{"formula": "Ba₂CrF₆", "sg": "Pmmm", "xc": "r²SCAN+U", "magnetization M [μB per atom]": 0.0}
{"formula": "Li₂ReO₄", "sg": "Cmce", "xc": "DFT (PBEsol)", "magnetization M [μB per atom]": 0.0}
{"formula": "vacancy-ordered double perovskite Rb₂TiBr₆", "xc": "DFT (PBE)", "magnetization M [μB per atom]": 0.0}
{"formula": "VFe2B2", "sg": "Pmmn", "xc": "DFT (PBE)", "magnetization M [μB per atom]": 0.9}
{"formula": "Hg₂O", "sg": "P2₁/c", "xc": "r²SCAN+rVV10", "magnetization M [μB per atom]": 0.0}
{"formula": "RbNaSe", "sg": "Pnma", "xc": "r²SCAN+rVV10", "magnetization M [μB per atom]": 0.0}
{"formula": "beta-MoSi2", "sg": "P6422", "xc": "r2SCAN meta-GGA", "magnetization M [μB per atom]": 0.0}
{"formula": "FeTeI", "sg": "Pmn2₁", "xc": "r²SCAN+rVV10", "magnetization M [μB per atom]": 0.0}
{"formula": "MgZn2As2", "sg": "P-3m1", "xc": "r²SCAN+rVV10", "magnetization M [μB per atom]": 0.0}
{"formula": "antiperovskite Co₃InN", "xc": "r²SCAN+rVV10", "magnetization M [μB per atom]": 0.7}
{"formula": "RbMn₂AsS", "sg": "I4mm", "xc": "r²SCAN+rVV10", "magnetization M [μB per atom]": 0.0}
{"formula": "TlNbB₂O₆", "sg": "Pmn2₁", "xc": "r²SCAN+rVV10", "magnetization M [μB per atom]": 0.0}